## HfZrO4 (space group Pc), vacancy of Hf next to a vacancy of O, an ordered alloy, in its lowest form at each charge
r²SCAN results
remark: the supercell may bias an open shell's anisotropy; not checked against measurements
lowest principal value of the elastic dipole tensor for q = -3, EF = E_VBM (positive = expansive): 1.8 eV
elastic dipole tensor, middle principal component, q = -3, EF at VBM, positive if the defect expands the lattice: 12.4 eV
most positive principal value of the elastic dipole tensor for charge state -3, Fermi level pinned at the VBM (positive for an expansive defect): 14.9 eV